First-principles data

## MgNaO4V [Cmcm, orthorhombic]
CHGNet 0.3.0 (machine-learned potential) results
bulk modulus: 83 GPa

## Zn6Te3S2Se [P-4m2]
Stillinger-Weber (force field) results
bulk modulus: 84 GPa